At the DFT (LDA) level, the Ca_Mg defect in NaMgSb (space group P4/nmm) (1 out of 16) (remark: doubtful: it includes the strain energy of another functional's geometry) shows a substitution energy E_sub of -0.52 eV.

According to DFT-PBEsol, a (10-10) film of Ca6PdBi2 (about 7 Å thick (on the ordered crystal's own axes), with Sr for the outermost Ca) has an average nearest-neighbor distance ⟨dNN⟩ of 3.124 Å, a thickness t measured between outermost atomic centres of 6.196 Å and a nearest-neighbour distance from a substitution site to the rest of the slab of 3.204 Å.

At the DFT-PBEsol level, the (0001) surface of CmCl3 (space group P63/m) (10.3 Å film) shows an average nearest-neighbor distance ⟨dNN⟩ of 2.748 Å, a film thickness (nucleus to nucleus) of 8.654 Å and a minimum distance between any two atoms of 2.663 Å.

According to AM05, a (1 1 0) slab of Ni4ZnAl3 (space group P4/mmm) (8.1-Å-thick slab) has a N(E) within ~0.2 eV of EF of 0.547 states/eV per atom.

According to DFT (r2SCAN), the v_Ca^{0} defect in CaAsP2 (space group P-1) (calculated in a cell of 32 atoms) has an average outward movement of the atoms coordinating the defect site of -0.011 Å and a maximum host-atom displacement of 0.250 Å.

At the hybrid DFT (HSE06) level, a (1 0 0) slab of BaIn3Bi (space group I4mm) (9.8-Å-thick slab) (remark: doubtful: the cells may differ in a second way, such as a distortion that only some of them made, so their differences needn't come from the stated change) shows a work function φ of 3.67 eV.

At the hybrid DFT (HSE06) level, the Hg_Te^{0} defect (site 5 of 6) in Mg3Cd2HgTe6 (space group Cm) (calculated in a cell of 36 atoms) shows a computed widest gap in the density of states around EF of 1.535 eV and a computed E_gap (HOMO-LUMO) of 1.535 eV.

According to HLE16, the Rh_Ru defect in NaRuF6 (space group R-3) (1 out of 4) has a total spin magnetic moment of the cell of 11 μB and a largest single-site spin moment (m_max) of 2.286 μB.

According to DFT (r2SCAN), the Sc_i^{0} defect in Ba3Sc2WO9 (space group P-3m1) (30-atom supercell, elemental reference states) has a formation energy of 3.48 eV.

According to MACE-MPA-0 (machine-learned potential), the Zn_Zr^{0} defect (8-fold site) in Zr5ZnSb3 (space group P63/mcm) (36-atom supercell, elemental reference states) has a formation energy of 1.53 eV.

At the DFT (r2SCAN) level, the Ni_Cu defect in AuCuIn (space group I4mm) (1 out of 9) shows a N(E) within ~0.4 eV of EF of 0.317 states/eV per atom.

According to DFT (r2SCAN), a (11-20) slab of SrAgBi (space group P63mc) (4.9-Å-thick slab) has an ionization potential of 3.60 eV.

According to optB86b-vdW, Pd substituting for Zn in LiNbO3-type ZnSnO3 (space group R3c) (1 in 8) has a total spin magnetic moment of the cell of 1.987 μB and a largest single-site spin moment (m_max) of 1.209 μB.

According to r2SCAN+D3(BJ)-ATM, a (0 1 0) slab of RbLiCdS2 (space group C2/m) (6.3-Å-thick slab) has an ionization potential of 4.50 eV.

According to r2SCAN+SOC, the v_Ag^{0} defect in Rh2AgGa2 (space group P4/mbm) (calculated in a cell of 30 atoms) has a N(E) within ~0.4 eV of EF of 0.357 states/eV per atom.

According to HSE06+D3(BJ), a two-dimensional (2D) nanosheet of HfTe (space group P4/nmm) (1 layer thick) has a work function φ of 3.32 eV.

According to HLE17, Al4NAs3 (space group C2) has a N(E) within ~0.4 eV of EF of 0.109 states/eV per atom.

According to DFT-PBEsol, Sc substituting for Ti in TiCo2Pt (space group P42/mmc) (1 in 8) has a substitution energy E_sub of 0.45 eV.

According to DFT-PBEsol, boron on the zinc site (site 2 of 2) in 4H-zinc sulfide (1 in 16) (remark: doubtful: the moment doesn't fit the electron count, so bands are partly filled on this k-mesh) has a total spin magnetic moment of the cell of 0.667 μB and a largest single-site spin moment (m_max) of 0.108 μB.

According to SCAN+rVV10, SnPtO4 (space group I41md) (remark: doubtful: it includes the strain energy of another functional's geometry) has an E_f of -1.34 eV per atom.

At the hybrid DFT (HSE06) level, a (11-20) slab of La2NiZnO6 (space group R-3) (5.5-Å-thick slab) shows an ionization potential of 7.20 eV.

At the rVV10 level, the v_Hf^{0} defect (site 1 of 2) in Hf2Zr2NbS10 (space group P3m1) (45-atom supercell, elemental reference states) shows a formation energy of 7.13 eV.

According to DFT (r2SCAN), the In_Au defect in BaMg2AuSi (space group I4mm) (1 out of 5) has a unit cell dimension a of 4.602 Å, a cell length c of 11.77 Å, an average distance from the dopant site to its 5 nearest neighbors of 2.899 Å and a relative change in volume per atom of 1.799 %.

According to r2SCAN+rVV10, the Ni_Co defect in Fe2CoPt3 (space group P4/mmm) (25% Ni doping) has a N(E) within ~0.4 eV of EF of 0.679 states/eV per atom, a spin polarization near EF of -56.46 %, a total spin magnetic moment of the cell of 37.1 μB and a largest single-site spin moment (m_max) of 3.292 μB.

According to DFT (r2SCAN), HfTa2C2 (space group Immm) has a unit cell dimension a of 3.211 Å, a cell length b of 4.340 Å, a cell length c of 9.822 Å, a crystal density of 13.69 g/cm3, an average nearest-neighbor distance ⟨dNN⟩ of 2.199 Å and a mean bond length at the Hf site for 4-fold coordination of 2.292 Å.

At the DFT (r2SCAN) level, the v_Co^{0} defect in WCo2Ni (space group P4/mmm) (calculated in a cell of 32 atoms) shows a N(E) within ~0.4 eV of EF of 0.830 states/eV per atom.

At the mBEEF level, the Ar_i^{0} defect in CaIr2Ge2 (space group I4/mmm) (25-atom supercell, elemental reference states) (remark: doubtful: it includes the strain energy of another functional's geometry) shows a formation energy of 7.50 eV.

At the hybrid DFT (HSE06) level, CaMg4Ag2 (space group P42/mnm) shows a N(E) within ~0.4 eV of EF of 0.312 states/eV per atom.

According to DFT (r2SCAN), ordered In0.5Ga0.5Se0.25S0.75 (space group Fmm2) has a cell volume per atom of 24.2 Å^3/atom.

At the DFT (LDA) level, W substituting for Cu in L10 AuCu (space group P4/mmm) (1 in 16) shows a N(E) within ~0.4 eV of EF of 0.366 states/eV per atom.

At the B3LYP level, CaCu3Ge4O12 (space group Im-3) shows a cell volume per atom of 9.7 Å^3/atom.

According to DFT-PBEsol, Mn3Co7 (space group P4/mmm) (remark: not the ground state; doubtful) has a net magnetic moment μ of 0.42 μ_B/atom.